Computed values

rutile vanadium dioxide (100), 9.2-Å-thick slab by vdW-DF-cx (remark: doubtful: it includes the strain energy of another functional's geometry) → specific surface energy 1.0 J/m2
tetragonal Ga2NbSc (110) in P4/mmm, 4.1-Å-thick slab by GGA-PBE (remark: doubtful: it includes the strain energy of another functional's geometry) → specific surface energy 1.1 J/m2
HfTiO4 in P21212, (010) surface, 10.1 Å film by PBE+U (remark: doubtful: it includes the strain energy of another functional's geometry) → specific surface energy 1.3 J/m2
Ge3C in P-4m2, (100) surface, 9.1 Å film by PET-OMat-S (machine-learned potential) → specific surface energy 0.8 J/m2